Relaxed structures from a DFT study of these cases:
- an O vacancy with added NH near the interface of amorphous SiO2 on amorphous InGaZnO4
- an O vacancy near the interface of amorphous SiO2 on amorphous InGaZnO4

They can include metastable forms and reference structures, such as a clean host or a free molecule. Learned potentials proposed many of the starting structures, and made any amorphous part.

A periodic cell (Ga20HIn20NO149Si35Zn20, charge +4), relaxed in r2SCAN:
246
Lattice="11 0 0 0 11 0 0 0 26.3236" pbc="T T T"
Si 9.31 10.08 0.103
O 4.726 10.254 0.131
O 7.624 9.965 0.18
O 6.741 1.887 0.432
O 9.763 0.542 0.519
Zn 0.461 5.801 0.526
O 1.568 7.467 0.507
Zn 8.844 2.144 0.555
O 4.669 3.734 0.588
Ga 6.276 0.147 0.719
O 2.17 2.478 0.721
O 2.06 10.37 0.807
In 5.416 5.79 0.902
O 9.547 6.016 0.97
O 6.607 7.494 1.166
O 10.002 9.034 1.166
In 8.598 7.576 1.841
Ga 0.953 8.756 1.834
Zn 3.036 3.858 1.924
O 9.084 3.238 2.135
O 1.099 4.732 2.135
In 1.894 0.988 2.172
O 6.062 10.812 2.502
Zn 4.622 9.392 2.625
O 4.307 5.417 2.668
Ga 10.743 3.611 2.794
O 2.769 8.464 2.827
O 0.026 7.495 3.05
O 0.744 10.242 3.141
O 6.048 2.866 3.234
O 0.465 2.019 3.321
O 3.511 10.941 3.315
Zn 7.882 2.442 3.352
O 3.165 2.554 3.439
O 8.176 8.578 3.641
Zn 3.712 7.001 3.727
Ga 5.542 4.54 3.783
Zn 0.883 5.919 3.78
Zn 7.413 10.307 3.843
O 6.997 5.679 3.858
In 5.024 1.223 3.988
Ga 2.264 9.835 4.133
O 8.556 0.858 4.228
O 5.172 8.253 4.271
O 10.417 4.532 4.433
In 10.649 0.622 4.647
In 9.998 8.197 4.713
O 2.425 6.173 4.931
Zn 6.858 7.45 4.873
Ga 2.568 2.221 5.157
In 8.463 4.965 5.179
O 6.197 10.931 5.286
O 1.744 0.58 5.402
O 4.765 4.625 5.456
O 7.328 3.243 5.706
O 2.676 9.033 5.713
O 10.588 9.848 5.739
O 8.593 6.973 5.76
O 4.266 1.904 5.918
Zn 5.038 9.348 5.969
O 0.182 7.054 6.097
Zn 10.876 3.638 6.232
In 7.853 1.249 6.338
O 10.077 1.859 6.335
O 1.851 3.559 6.277
Ga 3.146 4.993 6.29
Ga 1.911 7.518 6.431
Ga 5.635 3.561 6.737
O 6.24 7.976 6.941
O 9.483 4.826 7.149
In 2.009 10.5 7.237
O 2.982 6.415 7.443
Ga 10.031 6.66 7.494
O 8.197 10.546 7.466
Zn 10.041 9.814 7.577
O 4.277 10.187 7.572
Ga 4.49 1.019 7.673
O 6.106 1.906 7.67
O 6.538 4.947 7.735
O 3.929 3.913 7.875
Ga 7.505 8.9 7.91
O 2.71 1.264 8.204
O 9.203 8.141 8.244
O 1.526 8.676 8.197
Zn 10.289 1.67 8.348
Ga 8.108 4.11 8.261
Ga 2.297 3.032 8.404
Zn 5.663 6.665 8.39
O 0.258 0.007 8.473
O 8.439 2.299 8.499
O 0.47 3.253 8.761
O 0.313 6.164 8.811
In 2.251 6.997 9.376
Ga 6.779 1.636 9.473
O 4.325 7.662 9.494
O 6.839 9.15 9.616
O 5.011 0.778 9.725
Zn 4.648 4.158 9.746
Ga 10.718 4.683 9.694
In 4.76 9.651 9.738
O 8.852 4.897 9.813
Zn 0.918 9.665 9.944
O 6.447 3.412 10.083
O 3.02 3.056 10.219
O 6.211 6.173 10.45
O 3.375 5.593 10.59
O 2.82 10.148 10.707
O 7.652 0.695 10.82
H 8.698 7.041 10.8
O 10.385 10.445 10.842
Ga 7.346 4.868 10.924
In 8.395 9.684 10.936
In 3.148 1.153 10.966
O 1.368 8.062 11.082
Ga 4.692 6.749 11.332
O 0.422 4.958 11.376
Zn 2.261 4.263 11.525
N 9.138 7.643 11.501
O 9.723 2.479 11.563
Ga 10.654 0.907 11.951
O 1.307 1.685 12.017
O 4.713 8.506 12.056
In 7.77 2.26 12.212
O 5.691 2.332 12.444
In 0.158 6.936 12.388
O 7.558 4.367 12.645
Zn 10.466 3.867 12.7
In 2.686 8.999 12.732
O 7.545 9.467 12.901
O 3.564 0.91 13.071
O 4.532 5.677 13.061
O 2.17 6.869 13.368
Zn 8.473 7.795 13.433
O 9.838 10.964 13.408
O 2.405 4.167 13.457
Si 5.03 1.372 13.601
Ga 5.711 9.086 13.569
O 10.124 5.529 13.652
O 1.296 10.159 13.728
O 5.935 0.033 13.808
O 10.36 8.328 13.804
In 5.836 4.156 13.939
Si 3.081 5.617 13.9
In 1.93 2.062 14.02
O 10.806 2.638 14.171
Si 10.789 9.838 14.185
Zn 7.892 10.986 14.213
O 8.182 1.941 14.277
O 6.651 7.603 14.296
O 4.056 9.144 14.551
O 4.899 2.466 14.771
Si 9.476 2.525 15.118
Si 9.738 5.466 15.242
O 6.365 5.213 15.539
O 3.425 5.614 15.476
O 8.626 6.635 15.481
O 9.087 4.023 15.578
Si 6.977 6.666 15.615
O 10.368 10.048 15.748
O 2.094 2.052 16
O 0.055 5.685 16.12
Si 4.019 9.651 16.119
O 5.386 10.501 16.317
O 9.79 1.553 16.356
O 7.906 10.783 16.41
O 2.73 10.548 16.456
Si 9.527 0.001 16.737
O 4.41 3.717 17.049
Si 3.576 5.085 17.02
O 6.541 7.428 16.956
Si 2.442 0.997 17.16
O 4.115 8.44 17.16
Si 6.502 0.15 17.264
O 6.277 1.746 17.368
O 2.08 4.901 17.613
Si 0.577 5.503 17.64
Si 5.206 7.485 17.885
O 3.757 1.416 18.019
Si 4.953 2.512 17.959
O 4.436 6.077 17.97
O 1.206 0.906 18.185
O 0.593 6.987 18.285
O 9.875 10.729 18.268
O 10.57 4.539 18.469
O 6.529 10.502 18.735
Si 10.891 0.713 19.096
O 10.048 2.074 19.304
O 5.756 8.05 19.304
O 5.359 3.076 19.419
O 2.624 8.081 19.622
Si 1.165 7.38 19.735
Si 10.331 3.592 19.762
Si 5.894 9.569 19.9
O 4.369 9.945 20.309
O 3.13 4.032 20.402
O 0.319 0.066 20.494
O 0.186 8.427 20.485
O 1.325 6.031 20.602
O 0.66 3.512 20.663
Si 4.705 3.854 20.667
O 9.114 4.149 20.701
O 5.287 5.357 20.869
Si 3.354 8.818 20.875
Si 1.78 4.568 21.086
Si 0.641 9.733 21.34
O 6.746 9.725 21.256
O 2.21 9.587 21.719
O 4.08 7.662 21.765
O 4.943 3.015 22.029
Si 5.033 6.397 22.081
Si 8.82 3.969 22.279
O 6.496 6.955 22.449
O 7.529 3.05 22.537
O 1.943 4.659 22.688
O 10.847 9.826 22.724
O 6.078 0.828 22.817
Si 6.757 10.365 22.762
O 8.924 8.034 22.868
Si 6.101 2.423 22.977
O 10.16 3.397 22.986
O 8.556 5.397 23.087
O 8.335 10.601 23.1
Si 7.87 6.885 23.242
O 4.391 5.551 23.341
Si 9.451 9.481 23.404
O 6.074 9.397 23.849
Si 2.946 5.016 23.885
O 5.778 2.834 24.524
Si 10.595 3.401 24.542
O 2.355 6.285 24.733
O 0.758 2.32 24.81
O 3.001 3.658 24.795
O 7.59 6.943 24.857
O 9.716 9.467 24.995
O 2.999 0.876 25.149
O 2.844 9.047 25.062
O 10.9 4.9 25.153
O 9.164 3.139 25.317
Si 2.267 2.334 25.417
In 8.71 5.251 25.581
In 6.166 8.436 25.618
Si 2.762 7.533 25.681
Si 3.138 10.425 25.898
Si 5.96 3.193 26.081
O 4.317 7.248 26.16
O 6.895 4.532 26.303

A periodic cell (Ga20HIn20NO149Si35Zn20, charge +4), relaxed in r2SCAN:
246
Lattice="11 0 0 0 11 0 0 0 26.3236" pbc="T T T"
O 6.886 4.53 0.004
Si 9.3 10.082 0.107
O 7.613 9.956 0.16
O 4.712 10.246 0.164
O 6.722 1.881 0.422
O 1.552 7.454 0.527
O 9.722 0.543 0.563
Zn 8.817 2.158 0.645
O 4.65 3.741 0.596
Zn 0.445 5.782 0.582
Ga 6.277 0.143 0.727
O 2.169 2.476 0.747
O 2.044 10.366 0.828
In 5.403 5.79 0.908
O 9.527 6.004 1
O 6.586 7.502 1.193
O 9.988 9.027 1.166
In 8.587 7.571 1.863
Ga 0.955 8.745 1.852
Zn 3.034 3.853 1.957
In 1.906 0.984 2.198
O 9.063 3.209 2.238
O 1.083 4.716 2.188
O 6.093 10.786 2.51
Zn 4.649 9.368 2.617
O 4.33 5.404 2.688
O 2.795 8.447 2.824
Ga 10.73 3.602 2.877
O 0.042 7.484 3.068
O 6.04 2.844 3.192
O 0.766 10.224 3.167
O 3.537 10.923 3.314
O 0.472 2.001 3.35
O 3.172 2.535 3.459
Zn 7.88 2.464 3.527
Zn 3.729 6.986 3.736
O 8.196 8.543 3.679
Ga 5.58 4.518 3.783
Zn 0.877 5.906 3.843
O 7.045 5.639 3.934
Zn 7.429 10.277 3.864
In 5.049 1.203 3.991
Ga 2.3 9.806 4.133
O 8.581 0.807 4.286
O 5.201 8.226 4.277
O 10.416 4.523 4.516
In 10.687 0.588 4.671
In 10.018 8.168 4.744
O 2.458 6.157 4.945
Zn 6.884 7.407 4.893
Ga 2.601 2.215 5.185
O 6.195 10.879 5.288
O 1.79 0.568 5.427
In 8.45 4.924 5.353
O 4.807 4.587 5.457
O 7.34 3.137 5.601
O 2.723 9.009 5.714
O 8.632 6.953 5.834
O 10.625 9.816 5.767
O 4.308 1.886 5.938
Zn 5.047 9.307 5.967
O 0.219 7.01 6.106
O 10.145 1.848 6.346
O 1.913 3.555 6.312
Zn 10.916 3.658 6.319
Ga 3.204 4.985 6.293
In 7.938 1.219 6.389
Ga 1.941 7.504 6.456
Ga 5.673 3.498 6.73
O 6.266 7.938 6.941
In 2.079 10.489 7.246
O 9.47 4.756 7.282
O 3.044 6.403 7.448
Ga 10.034 6.601 7.49
O 8.233 10.496 7.496
Zn 10.091 9.788 7.613
O 4.321 10.15 7.576
Ga 4.568 0.974 7.675
O 6.193 1.831 7.655
O 6.611 4.894 7.687
O 4.046 3.918 7.9
Ga 7.547 8.841 7.914
O 1.586 8.654 8.188
O 2.806 1.252 8.273
Zn 10.402 1.667 8.335
Zn 5.665 6.597 8.346
O 9.249 8.103 8.277
Ga 2.436 3.049 8.436
O 8.54 2.194 8.515
O 0.348 10.994 8.467
Ga 7.998 4.012 8.586
O 0.596 3.237 8.771
O 0.351 6.157 8.809
In 2.285 6.971 9.382
Ga 6.883 1.438 9.476
O 4.372 7.639 9.481
O 6.886 9.13 9.622
O 5.111 0.695 9.734
Ga 10.785 4.649 9.683
Zn 4.898 4.155 9.809
In 4.804 9.606 9.781
O 8.943 4.863 9.941
Zn 0.974 9.663 9.934
O 6.664 3.268 9.959
O 3.198 3.081 10.237
H 9.478 7.348 10.26
O 6.229 6.045 10.41
O 3.445 5.606 10.574
O 2.86 10.138 10.723
O 10.38 10.412 10.765
In 3.17 1.149 10.896
In 8.447 9.558 10.945
O 7.753 0.713 10.996
O 1.392 8.074 11.067
Ga 7.923 5.932 11.167
N 9.146 7.412 11.233
O 0.55 4.999 11.338
Ga 4.756 6.751 11.316
O 9.84 2.622 11.408
Zn 2.38 4.281 11.509
Ga 10.621 0.976 11.75
In 7.812 2.82 11.792
O 1.314 1.663 11.912
O 4.779 8.524 12.047
In 0.115 6.965 12.32
O 5.778 2.582 12.409
O 7.608 4.781 12.579
Zn 10.649 3.907 12.668
In 2.697 8.982 12.728
O 7.595 9.445 12.883
O 3.632 1.124 12.99
O 4.533 5.767 13.072
O 9.902 0.093 13.275
O 2.418 4.204 13.442
O 2.154 6.914 13.371
Zn 7.903 0.297 13.475
Si 5.111 1.543 13.512
O 5.952 0.154 13.624
O 10.209 5.571 13.645
Ga 5.728 9.209 13.569
O 10.382 8.461 13.665
O 1.345 10.252 13.718
In 1.919 2.046 13.935
O 8.216 2.141 13.939
In 5.944 4.312 13.852
Si 3.072 5.662 13.896
Zn 8.535 8.135 13.982
O 10.852 2.697 14.142
Si 10.812 9.973 14.097
O 6.631 7.831 14.531
O 4.045 9.264 14.506
O 5.053 2.594 14.73
Si 9.436 2.575 14.957
Si 9.744 5.481 15.2
O 9.038 4.059 15.477
O 6.334 5.3 15.535
O 3.389 5.665 15.478
O 8.629 6.681 15.459
O 10.264 10.093 15.622
Si 6.961 6.728 15.711
O 2.216 2.039 15.902
O 0.011 5.683 16.145
Si 4.027 9.715 16.096
O 9.65 1.58 16.194
O 5.34 10.642 16.259
O 2.708 10.534 16.526
O 7.849 10.755 16.526
Si 9.441 0.041 16.653
O 4.426 3.773 17.037
Si 3.544 5.116 17.01
Si 2.472 1.038 17.131
O 6.616 7.338 17.148
O 4.222 8.467 17.081
Si 6.463 0.2 17.272
O 6.294 1.807 17.392
O 2.051 4.875 17.597
Si 0.555 5.493 17.654
Si 5.197 7.498 17.935
O 3.772 1.467 18.003
Si 4.966 2.568 17.956
O 4.357 6.124 17.988
O 1.211 1.078 18.127
O 9.95 10.78 18.146
O 0.596 6.981 18.287
O 10.548 4.547 18.499
O 6.361 10.55 18.747
Si 10.909 0.757 19.02
O 10.022 2.079 19.302
O 5.343 3.141 19.421
O 5.653 8.092 19.371
Si 1.131 7.379 19.749
O 2.591 8.086 19.661
Si 10.307 3.589 19.785
Si 5.793 9.622 19.938
O 0.371 0.057 20.385
O 3.1 4.056 20.41
O 4.279 9.982 20.397
O 0.129 8.424 20.472
O 1.275 6.033 20.623
O 0.635 3.506 20.689
Si 4.676 3.893 20.675
O 9.095 4.141 20.734
O 5.248 5.398 20.887
Si 3.291 8.82 20.935
Si 1.748 4.573 21.105
Si 0.581 9.749 21.301
O 6.682 9.772 21.275
O 4.032 7.675 21.826
O 2.12 9.555 21.771
O 4.922 3.043 22.028
Si 5.002 6.416 22.117
Si 8.798 3.967 22.311
O 6.469 6.968 22.483
O 7.505 3.048 22.562
O 10.726 9.926 22.638
O 1.924 4.661 22.705
Si 6.673 10.381 22.793
O 6.003 0.848 22.854
O 8.893 8.053 22.896
Si 6.063 2.443 22.993
O 10.126 3.391 23.036
O 8.534 5.403 23.111
O 8.241 10.61 23.169
Si 7.849 6.894 23.267
O 4.373 5.549 23.369
Si 9.398 9.518 23.409
Si 2.925 5.013 23.905
O 5.98 9.401 23.865
O 5.746 2.871 24.533
Si 10.576 3.388 24.589
O 2.332 6.282 24.749
O 0.743 2.309 24.844
O 2.978 3.654 24.811
O 7.574 6.951 24.884
O 9.743 9.517 24.987
O 2.826 9.044 25.086
O 2.99 0.872 25.174
O 10.885 4.893 25.189
Si 2.256 2.329 25.444
O 9.159 3.13 25.388
In 8.698 5.252 25.602
In 6.139 8.438 25.634
Si 2.742 7.526 25.698
Si 3.125 10.42 25.922
Si 5.944 3.196 26.095
O 4.3 7.243 26.173

A periodic cell (Ga20HIn20NO149Si35Zn20, charge +1, net moment 1 μB), relaxed in r2SCAN:
246
Lattice="11 0 0 0 11 0 0 0 26.3236" pbc="T T T"
O 6.87 4.537 0.015
Si 9.322 10.074 0.117
O 4.734 10.274 0.103
O 7.626 9.953 0.174
O 6.711 1.879 0.405
O 9.759 0.54 0.493
O 1.546 7.458 0.527
Zn 8.83 2.138 0.598
O 4.635 3.74 0.592
Zn 0.439 5.775 0.59
Ga 6.283 0.14 0.735
O 2.153 2.469 0.742
O 2.083 10.39 0.82
In 5.399 5.793 0.939
O 9.531 6.015 1.006
O 6.608 7.488 1.177
O 10 9.02 1.181
In 8.606 7.573 1.882
Ga 0.938 8.716 1.892
Zn 3.016 3.849 1.962
In 1.908 0.972 2.208
O 9.071 3.209 2.189
O 1.08 4.703 2.184
O 6.079 10.768 2.505
O 4.309 5.391 2.692
Zn 4.636 9.354 2.682
O 2.741 8.436 2.836
Ga 10.719 3.574 2.861
O 0.01 7.456 3.088
O 0.76 10.229 3.145
O 6.027 2.818 3.171
O 3.527 10.906 3.337
O 0.493 1.999 3.374
Zn 7.877 2.418 3.436
O 3.177 2.526 3.451
O 8.179 8.509 3.695
Ga 5.559 4.484 3.781
Zn 3.692 6.979 3.758
O 7.022 5.607 3.893
Zn 0.858 5.878 3.857
Zn 7.422 10.254 3.875
In 5.051 1.183 4.008
O 8.581 0.789 4.229
Ga 2.268 9.803 4.162
O 5.161 8.212 4.266
O 10.399 4.51 4.491
In 10.662 0.558 4.664
In 9.985 8.112 4.779
Zn 6.842 7.37 4.869
O 2.436 6.128 4.954
Ga 2.575 2.185 5.165
In 8.425 4.88 5.3
O 6.189 10.883 5.298
O 1.788 0.532 5.412
O 4.787 4.584 5.455
O 7.289 3.126 5.592
O 2.693 8.963 5.722
O 10.678 9.756 5.732
O 4.284 1.88 5.929
O 8.607 6.894 5.855
Zn 5.059 9.302 5.968
O 0.183 6.923 6.153
O 10.109 1.846 6.285
O 1.883 3.514 6.303
Zn 10.888 3.631 6.305
Ga 3.169 4.947 6.284
In 7.918 1.211 6.35
Ga 1.877 7.495 6.509
Ga 5.666 3.497 6.731
O 6.253 7.935 6.938
O 9.424 4.697 7.249
In 2.089 10.465 7.248
O 8.302 10.45 7.359
O 2.871 6.286 7.494
Ga 9.903 6.533 7.451
Zn 10.143 9.733 7.603
O 4.297 10.157 7.584
Ga 4.564 0.981 7.663
O 6.185 1.829 7.66
O 6.603 4.899 7.68
Ga 7.556 8.855 7.847
O 4.032 3.888 7.887
O 1.582 8.589 8.18
O 2.818 1.252 8.287
Zn 10.395 1.608 8.264
O 9.224 8.065 8.291
Ga 2.408 3.036 8.438
Zn 5.756 6.619 8.379
O 0.39 10.978 8.38
O 8.53 2.174 8.505
Ga 8.005 4.007 8.56
O 0.572 3.233 8.768
O 0.185 6.155 8.981
In 2.346 6.976 9.411
O 4.395 7.663 9.45
Ga 6.897 1.468 9.517
O 6.903 9.239 9.539
H 10.73 6.742 9.605
In 4.821 9.627 9.749
O 5.131 0.714 9.756
Zn 4.895 4.125 9.771
O 6.674 3.318 9.929
O 8.929 4.896 9.935
Zn 1.002 9.707 9.945
Ga 10.649 4.155 10.102
O 3.175 3.088 10.234
O 6.314 6.174 10.384
O 3.565 5.598 10.557
O 2.888 10.144 10.74
O 10.361 10.421 10.707
In 8.504 9.501 10.833
In 3.216 1.163 10.895
O 7.824 0.786 11.029
O 1.439 8.046 11.052
O 9.907 2.716 11.191
Ga 7.959 5.963 11.181
Ga 4.824 6.782 11.307
N 9.172 7.421 11.321
O 0.642 4.994 11.408
Zn 2.528 4.317 11.547
Ga 10.567 1.024 11.609
In 7.859 2.928 11.771
O 1.31 1.55 11.886
O 4.801 8.541 12.032
O 5.776 2.591 12.327
In 0.15 6.989 12.3
O 7.576 4.848 12.596
In 2.733 9.014 12.691
O 7.584 9.381 12.74
O 3.666 1.121 12.982
Zn 7.881 0.345 13.133
O 4.548 5.821 13.092
O 9.923 0.166 13.207
Zn 0.36 4.121 13.16
O 2.178 7.043 13.428
Si 5.158 1.59 13.486
O 2.365 4.375 13.475
Ga 5.761 9.268 13.532
O 5.981 0.171 13.568
O 10.381 8.512 13.598
O 10.285 5.662 13.702
O 8.244 2.186 13.809
O 1.333 10.292 13.777
In 5.931 4.276 13.878
Si 3.101 5.788 13.925
Zn 8.518 8.164 13.921
In 1.802 1.467 13.958
Si 10.749 10.023 14.039
O 10.895 2.602 14.132
O 4.044 9.32 14.477
O 6.628 7.962 14.607
O 5.143 2.555 14.755
Si 9.429 2.577 14.858
Si 9.723 5.522 15.209
O 9.065 4.068 15.404
O 8.614 6.718 15.445
O 6.309 5.38 15.504
O 3.391 5.771 15.514
O 10.193 10.117 15.562
Si 6.947 6.793 15.711
O 2.166 1.971 15.845
O 9.555 1.598 16.132
Si 4.037 9.732 16.074
O 10.972 5.699 16.189
O 5.323 10.685 16.256
O 2.706 10.514 16.545
Si 9.397 0.067 16.616
O 7.82 10.736 16.604
O 4.391 3.808 17.022
Si 3.549 5.166 17.021
O 4.257 8.471 17.04
Si 2.471 1.044 17.11
O 6.647 7.34 17.191
Si 6.431 0.235 17.282
O 6.297 1.844 17.395
O 2.051 4.923 17.61
Si 0.545 5.503 17.676
Si 4.948 2.599 17.916
Si 5.211 7.52 17.935
O 3.775 1.484 17.974
O 4.361 6.156 18.021
O 9.985 10.794 18.083
O 1.247 1.088 18.157
O 0.555 6.989 18.318
O 10.558 4.535 18.519
O 6.287 10.607 18.769
Si 10.93 0.743 18.997
O 10.031 2.056 19.303
O 5.328 3.162 19.394
O 5.63 8.133 19.377
O 2.558 8.104 19.674
Si 10.309 3.563 19.789
Si 1.11 7.376 19.773
Si 5.76 9.659 19.956
O 0.339 0.013 20.367
O 3.091 4.031 20.426
O 4.246 9.995 20.438
O 0.099 8.39 20.523
O 1.28 6.018 20.622
O 0.631 3.492 20.704
Si 4.674 3.886 20.663
O 9.086 4.112 20.721
O 5.226 5.398 20.881
Si 3.265 8.823 20.954
Si 1.744 4.56 21.115
Si 0.55 9.738 21.32
O 6.664 9.804 21.281
O 4.006 7.664 21.827
O 2.09 9.544 21.796
O 4.942 3.033 22.011
Si 4.987 6.412 22.116
Si 8.797 3.96 22.305
O 6.455 6.963 22.466
O 7.513 3.026 22.559
O 1.916 4.67 22.711
O 10.701 9.93 22.655
Si 6.66 10.372 22.818
O 5.993 0.844 22.893
O 8.87 8.053 22.879
Si 6.066 2.442 23.003
O 10.139 3.413 23.021
O 8.521 5.406 23.06
O 8.227 10.605 23.192
Si 7.835 6.884 23.256
O 4.366 5.539 23.365
Si 9.377 9.507 23.428
Si 2.913 5.024 23.916
O 5.97 9.37 23.861
O 5.74 2.901 24.528
Si 10.556 3.414 24.59
O 2.341 6.31 24.738
O 0.721 2.323 24.838
O 2.958 3.663 24.814
O 7.565 6.927 24.868
O 9.726 9.451 24.999
O 2.976 0.886 25.142
O 2.829 9.053 25.083
O 10.891 4.903 25.191
O 9.116 3.148 25.334
Si 2.232 2.334 25.443
In 8.695 5.249 25.639
In 6.151 8.445 25.646
Si 2.741 7.542 25.711
Si 3.14 10.439 25.908
Si 5.933 3.202 26.102
O 4.295 7.25 26.191

A periodic cell (Ga20HIn20NO149Si35Zn20, charge +2), relaxed in r2SCAN:
246
Lattice="11 0 0 0 11 0 0 0 26.3236" pbc="T T T"
O 6.885 4.542 0.008
Si 9.337 10.089 0.118
O 7.642 9.961 0.178
O 4.729 10.265 0.154
O 6.725 1.886 0.412
O 9.77 0.545 0.548
O 1.562 7.456 0.531
Zn 8.84 2.145 0.599
O 4.654 3.745 0.601
Zn 0.455 5.779 0.582
Ga 6.295 0.145 0.733
O 2.162 2.472 0.749
O 2.068 10.381 0.826
In 5.417 5.797 0.935
O 9.546 6.011 1.014
O 6.618 7.498 1.187
O 10.017 9.019 1.169
In 8.618 7.579 1.872
Ga 0.946 8.736 1.871
Zn 3.036 3.853 1.953
In 1.903 0.979 2.205
O 9.091 3.211 2.196
O 1.095 4.71 2.19
O 6.089 10.792 2.511
Zn 4.633 9.375 2.641
O 4.319 5.404 2.694
O 2.746 8.448 2.833
Ga 10.734 3.59 2.871
O 0.024 7.476 3.091
O 6.043 2.837 3.189
O 0.76 10.245 3.152
O 3.525 10.918 3.336
O 0.517 2.023 3.407
Zn 7.885 2.425 3.424
O 3.196 2.539 3.453
Zn 3.702 6.992 3.746
O 8.19 8.524 3.692
Ga 5.561 4.502 3.788
Zn 0.876 5.896 3.834
O 7.028 5.622 3.906
Zn 7.426 10.266 3.868
In 5.048 1.199 3.997
O 8.586 0.805 4.239
Ga 2.274 9.805 4.153
O 5.165 8.239 4.25
O 10.403 4.528 4.502
In 10.669 0.568 4.665
In 9.993 8.123 4.775
Zn 6.843 7.391 4.854
O 2.438 6.154 4.959
Ga 2.57 2.201 5.155
In 8.429 4.898 5.306
O 6.197 10.905 5.299
O 1.788 0.549 5.425
O 4.79 4.606 5.464
O 7.29 3.146 5.623
O 2.69 8.977 5.724
O 10.676 9.771 5.739
O 4.285 1.897 5.929
O 8.605 6.918 5.868
Zn 5.051 9.317 5.949
O 0.175 6.949 6.173
In 7.896 1.218 6.342
O 10.104 1.858 6.302
O 1.883 3.526 6.304
Zn 10.889 3.654 6.308
Ga 3.167 4.96 6.286
Ga 1.881 7.498 6.491
Ga 5.664 3.512 6.736
O 6.242 7.943 6.92
In 2.091 10.477 7.244
O 9.416 4.719 7.265
O 8.3 10.472 7.368
O 2.857 6.298 7.499
Ga 9.893 6.558 7.464
Ga 4.556 0.992 7.641
Zn 10.137 9.748 7.595
O 4.3 10.169 7.575
O 6.179 1.833 7.679
O 6.587 4.907 7.71
Ga 7.543 8.87 7.817
O 4.027 3.9 7.89
O 1.574 8.618 8.192
O 2.817 1.255 8.297
Zn 10.381 1.633 8.265
O 9.212 8.095 8.312
O 0.378 0.004 8.395
Ga 2.409 3.044 8.442
Zn 5.739 6.637 8.372
O 8.53 2.196 8.525
Ga 8.004 4.028 8.571
O 0.572 3.244 8.77
O 0.166 6.17 8.996
In 2.322 6.981 9.414
O 4.38 7.669 9.446
Ga 6.874 1.476 9.524
O 6.891 9.236 9.515
H 10.714 6.749 9.63
In 4.812 9.63 9.742
O 5.125 0.709 9.784
Zn 4.895 4.157 9.76
Zn 1.002 9.698 9.923
O 6.665 3.318 9.953
O 8.923 4.898 9.968
Ga 10.654 4.165 10.11
O 3.183 3.09 10.239
O 6.287 6.156 10.383
O 3.54 5.613 10.552
O 2.866 10.135 10.729
O 10.361 10.417 10.679
In 8.53 9.435 10.756
In 3.212 1.157 10.883
O 7.829 0.803 11.031
O 1.378 8.056 11.048
O 9.931 2.697 11.184
Ga 7.93 5.973 11.191
Ga 4.805 6.788 11.303
O 0.638 4.996 11.418
Zn 2.521 4.322 11.54
Ga 10.581 1.007 11.619
N 9.044 7.439 11.57
In 7.896 2.93 11.766
O 1.322 1.53 11.896
O 4.787 8.553 12.024
O 5.801 2.566 12.349
In 0.131 6.99 12.341
O 7.572 4.821 12.598
In 2.719 9.016 12.692
O 7.566 9.467 12.664
O 3.691 1.069 12.977
O 4.554 5.815 13.075
O 9.909 0.1 13.181
Zn 7.909 0.325 13.156
Zn 0.391 4.086 13.178
O 2.191 7.037 13.402
Si 5.168 1.557 13.484
O 2.384 4.364 13.468
Zn 8.501 7.941 13.495
Ga 5.744 9.25 13.536
O 6.015 0.156 13.629
O 10.333 5.613 13.713
O 10.403 8.473 13.7
O 8.262 2.139 13.808
O 1.325 10.287 13.77
In 5.947 4.307 13.876
Si 3.108 5.782 13.915
In 1.812 1.429 13.968
O 10.898 2.552 14.131
Si 10.745 9.99 14.08
O 6.69 7.89 14.421
O 4.051 9.311 14.485
O 5.15 2.569 14.723
Si 9.439 2.559 14.875
Si 9.738 5.511 15.21
O 9.056 4.057 15.371
O 8.637 6.708 15.388
O 6.318 5.404 15.502
O 3.41 5.769 15.498
Si 6.992 6.82 15.637
O 10.254 10.189 15.601
O 2.233 2.008 15.822
Si 4.024 9.737 16.087
O 9.539 1.622 16.173
O 10.975 5.666 16.205
O 5.327 10.665 16.27
O 2.697 10.545 16.516
O 7.827 10.742 16.602
Si 9.402 0.082 16.651
O 4.402 3.798 17.002
Si 3.579 5.172 17.011
Si 2.472 1.069 17.101
O 6.635 7.46 17.065
O 4.2 8.48 17.064
Si 6.439 0.231 17.29
O 6.284 1.842 17.375
O 2.085 4.951 17.613
Si 0.565 5.497 17.689
Si 4.947 2.602 17.923
Si 5.232 7.545 17.893
O 3.764 1.493 17.987
O 4.438 6.149 17.982
O 1.211 1.127 18.098
O 9.968 10.803 18.123
O 0.551 6.983 18.328
O 10.598 4.511 18.532
O 6.3 10.627 18.783
Si 10.942 0.754 19.006
O 10.038 2.054 19.346
O 5.682 8.134 19.335
O 5.332 3.171 19.392
O 2.565 8.066 19.687
Si 10.337 3.561 19.815
Si 1.102 7.371 19.785
Si 5.777 9.649 19.951
O 0.428 0.022 20.347
O 3.115 4.092 20.423
O 4.254 9.964 20.416
O 0.104 8.409 20.519
O 1.24 6.017 20.649
O 0.665 3.477 20.723
Si 4.693 3.903 20.667
O 9.116 4.135 20.736
O 5.285 5.397 20.898
Si 3.279 8.798 20.956
Si 1.756 4.571 21.127
Si 0.58 9.748 21.315
O 6.665 9.788 21.288
O 4.037 7.651 21.828
O 2.111 9.519 21.807
O 4.941 3.036 22.01
Si 5.023 6.409 22.13
Si 8.812 3.971 22.315
O 6.482 6.978 22.494
O 7.517 3.05 22.56
O 10.711 9.971 22.633
O 1.941 4.669 22.723
Si 6.665 10.378 22.817
O 6.004 0.853 22.877
O 8.905 8.066 22.895
Si 6.073 2.449 22.996
O 10.149 3.408 23.029
O 8.547 5.415 23.088
O 8.231 10.612 23.188
Si 7.869 6.899 23.271
O 4.395 5.535 23.377
Si 9.399 9.534 23.42
Si 2.942 5.019 23.922
O 5.968 9.397 23.88
O 5.75 2.896 24.529
Si 10.575 3.409 24.593
O 0.738 2.317 24.843
O 2.98 3.658 24.823
O 2.364 6.3 24.751
O 7.601 6.949 24.886
O 9.759 9.508 24.992
O 2.842 9.051 25.092
O 2.993 0.881 25.163
O 10.907 4.899 25.196
O 9.136 3.145 25.342
Si 2.249 2.332 25.448
In 8.715 5.25 25.633
In 6.167 8.445 25.644
Si 2.759 7.537 25.715
Si 3.143 10.432 25.922
Si 5.947 3.206 26.097
O 4.313 7.254 26.199
